At the GGA-PBEsol level, neutral lead on the tellurium site in orthorhombic ordered PbS0.75Te0.25 (Amm2, No. 38) (32-atom cell) (remark: doubtful: the moment doesn't fit the electron count, so bands are partly filled on this k-mesh) shows a calculated ε(lowest unoccupied) − ε(highest occupied) of 0.000 eV. At the HSE level, substitutional copper on the zinc site in triclinic In3ZnAsTe4 (P1, No. 1) (1 in 4) shows a calculated ε(lowest unoccupied) − ε(highest occupied) of 0.000 eV.